First-principles data

compound; system; theory; remark; local magnetic moment of the ejected fragment (atomic spheres) at 238 fs [μB]
reconstructed clean m-HfO2(001) surface, subsequently with O exchanged for 2 Cl (2.8 per nm²); recoil ejection of HfCl from the surface, 12.06 eV recoil of HfCl as a whole along the outward surface normal, 3 Hf-O and 1 Hf-Cl bonds to the surface, Hf 2.27 Å below the highest atom, 1.06 nm² cell, 0 K, single trajectory, departing fragment = kicked atoms plus any ligands still attached, minus any atoms that broke away; r2SCAN molecular dynamics; may be off, as the trajectory didn't conserve energy well; 0.00